DFT results

dried amorphous SiO2, with strained, exposed Si and 1.4 free OH per nm², MoO2Cl2 adsorbed on a full inhibitor layer of aniline (bound by aniline → C6H6N* + H*; 1.4 per nm²), less one molecule per cell,, 1.45 nm² cell
functional: transition-state theory on rev-vdW-DF2//r²SCAN+rVV10
remark: not checked against measurements; one patch of a glass that a learned potential made; the slab has a lower form; with estimated vibrations
Arrhenius activation energy of molecular desorption (400 °C): 0.57 eV
log10 of the rate constant of molecular desorption in s⁻¹ (250 °C): 11.7
log10 of the rate constant of molecular desorption in s⁻¹ (400 °C): 13.0